{"formula": "ScLiN2F2", "sg": "P2_1/c", "xc": "PBE", "DOS within ~0.4 eV of E_F [states/eV per atom]": 0.411}
{"formula": "WC-type molybdenum phosphide", "case": "under uniaxial strain of +2.4% in the [11-20] direction", "xc": "PET-OMat-S (machine-learned potential)", "ΔE vs. the undeformed cell [meV/atom]": 6.490, "axial stress under uniaxial loading (tensile positive) [GPa]": 5.862}
{"formula": "TaLaN2O", "sg": "Fmmm", "case": "under uniaxial strain of +2% in the [010] direction", "xc": "r2SCAN", "calculated bandgap [eV]": 1.0, "measured": "unstrained TaLaN2O (perovskite): optical gap = 2.0 eV (powder, 298 K, diffuse reflectance onset)"}
{"formula": "Cr3Cu2SbO8", "sg": "R-3m", "xc": "r2SCAN", "largest single-site spin moment (m_max) [μB]": 2.940}
{"formula": "FeCoNa2O4", "sg": "P-3m1", "xc": "r2SCAN", "remark": "doubtful", "DOS within ~0.2 eV of E_F [states/eV per atom]": 0.439, "spin polarization near E_F [%]": 13.07}
{"formula": "CaHgBiF", "sg": "P4/nmm", "xc": "PBEsol", "volume per atom [Å³ per atom]": 23}
{"formula": "WTiO4", "sg": "Cmmm", "xc": "PET-OMAD-S (machine-learned potential)", "volume per atom [Å³ per atom]": 11}
{"formula": "ordered In0.5Al1.5O3", "sg": "R3", "case": "+1.5% (10-10) biaxial strain", "xc": "PBEsol", "electron effective mass m* [m_e]": 0.33}